Simulation summary

We ran HISS on (N₂)_i in a-GaZnO (Ga:Zn = 5:1) (remark: a learned potential made the glass; not checked against measurements; a lower hop is often missed; one hop doesn't show how mobile it is) and found that its standard deviation across sites adjoining voids of the lowest barrier height ΔE‡ for one-step relocation of N₂ (net charge 0) is 0.81 eV. We ran HSE06 (relaxed in HSE06) on interstitial O₂ in low-density a-InGaZnO₄ (5.24 g/cm³) (remark: a learned potential made the glass; not checked against measurements; only 4 of 8 sites gave a value; it may sooner change its charge at most sites; a lower hop is often missed; one hop doesn't show how mobile it is; the sites that gave a value needn't be typical) and found that its standard deviation across sites adjoining voids of the lowest barrier height ΔE‡ for one-step relocation of O₂ (net charge 0) is 0.66 eV. We ran DFT (r2SCAN) on an interstitial O2 molecule in amorphous In-Ga-Zn oxide (In:Ga:Zn = 1:3:6) (remark: a learned potential made the glass; not checked against measurements; only 4 of 8 sites gave a value; it may sooner change its charge at most sites; a lower hop is often missed; one hop doesn't show how mobile it is; the sites that gave a value needn't be typical) and found that its standard deviation across sites adjoining voids of the lowest barrier height ΔE‡ for one-step relocation of O₂ (net charge 0) is 0.83 eV.